{"formula": "SBN50", "sg": "P2/m", "case": "(100) plane strained biaxially by -2.4%", "xc": "HSE", "calculated smallest valence-to-conduction band gap at the same k-point [eV]": 4.761, "experiment": "unstrained Ba0.5Sr0.5Nb2O6 (alloy, P4bm): smallest direct gap 4.4 eV (photoelectrolysis quantum efficiency)"}